When GaPd5Y6 in Cmmm is calculated with r²SCAN, the Drude plasma frequency is 4.14 eV, the rms electron group velocity at EF is 4.71 ×10⁵ m/s, the ρλ is 14.4 ×10⁻¹⁶ Ω m², the minimum plasma frequency is 3.79 eV, the maximum Drude plasma frequency is 4.32 eV and the product of bulk resistivity and mean free path (ρ0λ) along the optimal axis is 12.7 ×10⁻¹⁶ Ω m².